Compound; Space group; Theory; Remark; Top optical phonon [cm-1]
Ca3ZrCAs2; #187; MACE-MPA-0 (machine-learned potential); without LO-TO splitting; 387